Calculated properties

Task: estimate the rev-vdW-DF2 result for the reaction Ru(Me-amd)2(CO)2* + O* → Ru(CH3NC(CH3)NCH2)(Me-amd)(CO)2* + OH* on Ru(10-15) precovered with 5.9 O per nm² (1.69 nm² cell, Me-amd: N,N'-dimethylacetamidinate) (remark: this method missed its lab check on clean surfaces' barriers; the layer rearranges into a higher form than its reference, and a lower one may exist; the search may have missed a lower arrangement of the layer).
Answer: energy barrier measured from the isolated adsorbed reactants 1.78 eV

Task: estimate the RPBE//rev-vdW-DF2 result for chlorine-assisted abstraction H2O* + Cl* → HCl* + OH* on Rh(211) precovered with 5.6 Cl per nm² (1.07 nm² cell).
Answer: energy barrier measured from the isolated adsorbed reactants 1.51 eV, activation energy of the reverse reaction from the separately adsorbed products 0.64 eV and ΔΔE_TS (covered − clean, each vs. gas phase) 1.58 eV